Computed values

| compound | system | method | remark | 1σ of the O K-edge XANES centroid (N = 33 sites) [eV] | normalized first moment of the O K-edge XAS (528 to 548 eV, 1 eV broadening, aligned to the measured ZnO peak), averaged across the 3 sites with bonds to 1 Ga and 3 Zn [eV] | normalized first moment of the O K-edge XAS (528 to 548 eV, 1 eV broadening, aligned to the measured ZnO peak), averaged across the 5 sites with bonds to 2 In and 1 Ga [eV] | 3-site mean of the normalised first moment M_1/M_0 of the O K-edge XAS for absorbers bonded to 2 In, 1 Ga and 1 Zn (528–548 eV integration window, 1 eV broadening, calibrated against the measured ZnO peak) [eV] | 4-site mean of the normalised first moment M_1/M_0 of the O K-edge XAS for absorbers bonded to 1 In, 1 Ga and 1 Zn (528–548 eV integration window, 1 eV broadening, calibrated against the measured ZnO peak) [eV] | 4-site mean of the normalised first moment M_1/M_0 of the O K-edge XAS for absorbers bonded to 1 In, 1 Ga and 2 Zn (528–548 eV integration window, 1 eV broadening, calibrated against the measured ZnO peak) [eV] |
|---|---|---|---|---|---|---|---|---|---|
| reduced-density amorphous InGaZnO4 (ρ = 5.53 g cm⁻³) | O atom (of those within 4 Å) whose 1s level changes most at an O vacancy (charge +2) | LAK with a full core hole on r²SCAN geometries | such values missed their lab check; a learned potential made the glass; some sites include a lasting rearrangement of the glass | 0.26 | 538.50 | 538.33 | 538.10 | 538.30 | 538.34 |